Calculated properties

1. ZrPtS2Se2 (space group P2/m): GFN1-xTB (tight binding) (remark: doubtful: it relaxed to a cell whose proportions differ from the given one's by over 8%) shear modulus (Hill average) 16.99 GPa, Young's modulus (Hill average) 45.12 GPa, Poisson's ratio (Hill average) 0.328
2. PbNbO3 (space group Pm-3m): MACE-MPA-0 (machine-learned potential) shear modulus (Hill average) 46.56 GPa, Young's modulus (Hill average) 128.3 GPa, elastic constant C11 269.0 GPa, elastic constant C12 129.0 GPa, elastic constant C44 35.23 GPa, Poisson's ratio (Hill average) 0.378